At the MACE-MPA-0 (machine-learned potential) level, Ga2SSe2 in I41md shows a bulk modulus of 26 GPa.
At the DFT-HSE06 level, rhombohedral Cd<sub>5</sub>Sn<sub>3</sub>Se<sub>8</sub> in R-3m, #166 (biaxially strained by -3% in the (0001) plane) shows a volume of 23.8 Å³ per atom.
At the MACE-MPA-0 (machine-learned potential) level, ZrTiAs in I4/mmm (at 15 GPa) shows a lowest optical phonon at the zone centre (negative if imaginary) of 132.1 cm⁻¹.
According to DFT-HSE06, cubic TiNH in F-43m, #216 (sheared by +4.5% between the [001] and [110] axes) has a theoretical band gap of 1.28 eV.
According to DFT-r2SCAN, tetragonal MgZnGeS<sub>4</sub> in I-4, #82 has a lattice constant a of 5.407 Å, a lattice constant c of 10.44 Å, a density of 3.163 g/cm³, a mean distance to the nearest neighbour of 2.278 Å, a shortest distance from Zn to its first shell of neighbours of 2.336 Å and a longest distance from Zn to its first shell of neighbours of 2.336 Å.
At the WC level, tetragonal AgCu<sub>5</sub> in P4/mmm, #123 (+1.5% uniaxial strain parallel to [110]) shows a volume of 12.3 Å³ per atom.
At the DFT-PBEsol level, orthorhombic LiAgS in Cmme, #67 shows a theoretical smallest direct gap of 2.136 eV.
At the DFT-PBEsol level, orthorhombic ZnCd<sub>3</sub>S<sub>2</sub>Te<sub>2</sub> in Fmm2, #42 shows a volume of 27.6 Å³ per atom.
According to r²SCAN+D3(BJ), KB3S5 in P1 (-1.2% uniaxial strain along [010]) has a volume of 19.9 Å³ per atom.
According to DFT-r2SCAN, cubic RuRhZnSn in F-43m, #216 has a formation energy of -0.33 eV per atom.
At the DFT-HSE06 level, MgB2SeS3 in Cm (+2.25% biaxial strain in the (100) plane, other dimensions held) shows a theoretical smallest direct gap of 3.166 eV, an energy relative to the unstrained cell of 6.867 meV/atom and a mean in-plane stress, positive in tension of 2.580 GPa.
According to PET-OMAD-S (machine-learned potential), tetragonal In<sub>3</sub>Al<sub>2</sub>As<sub>5</sub> in I-4m2, #119 has an elastic constant C44 of 37.75 GPa, a Poisson's ratio (Hill average) of 0.290, a Vickers hardness (empirical estimate) of 4.309 GPa, a longitudinal speed of sound in a polycrystal of 4.420 km/s, a transverse speed of sound in a polycrystal of 2.403 km/s and an elastic Debye temperature of 269.5 K.
At the DFT-PBEsol level, orthorhombic HfNb<sub>2</sub>Mo in Immm, #71 shows a phonon-limited resistivity at 300 K of 19.2 μΩ cm.
At the DFT-r2SCAN level, orthorhombic TiAl<sub>3</sub> in Pmmm, #47 (remark: doubtful) shows a mean Fermi velocity of 4.173 10⁵ m/s.
At the MACE-MPA-0+D3(BJ) (machine-learned potential) level, orthorhombic Sn<sub>3</sub>ZnO<sub>4</sub> in Amm2, #38 (biaxially strained by -2% in the (001) plane) (remark: without LO-TO splitting) shows a highest zone-center phonon of 527 cm⁻¹.
At the SCAN level, tetragonal LaYSbC<sub>2</sub> in I4mm, #107 shows a theoretical band gap of 0.00 eV.